Computed values

DFT-r2SCAN gives Zn2BeO3 (P42/mnm, tetragonal) a ρ_calc of 5.04 g/cm³, a ΔE vs. competing phases of 62 meV/atom and an E_coh of 4.57 eV atom⁻¹.